First-principles data

According to r2SCAN+rVV10, a (201̄) slab of Ga₃InTe₄ [#6] has a γ_surf of 0.1 J/m^2.